DFT results

| formula | case | method | remark | result |
|---|---|---|---|---|
| a-InGaZnO (In:Ga:Zn = 1:4:1) | O atom (bonded to 3 Ga and 1 Zn; 2.88 Å from the defect) at interstitial H (charge -1; as H on metal; nearest metals Ga at 1.6 Å, Ga at 2.1 Å, In at 3.1 Å, Ga at 3.3 Å and Ga at 3.4 Å) | HSE06 on r2SCAN geometries | such values missed their lab check; a learned potential made the glass; usually not the lowest form at this charge; includes a lasting rearrangement of the glass | quadrupole coupling C_Q of ¹⁷O 2.95 MHz |
| an O vacancy with added F near the interface of amorphous ZrO2 on amorphous SiO2 | 1.2 Å into the amorphous ZrO2 from interface 1 | DFT-r2SCAN | one site in one model; the defect moves or rebonds away from this site; a lower structure may be missing; includes a wider rearrangement of the stack; its depth differs with its charge; not checked against measurements | passivation reaction energy (negative if exothermic) exchanging atoms with F2 molecules (Fermi level at mid-gap of amorphous ZrO2) -4.17 eV; passivation reaction energy (negative if exothermic) from HF, releasing 1/2 H2 (Fermi level at mid-gap of amorphous ZrO2) -1.35 eV |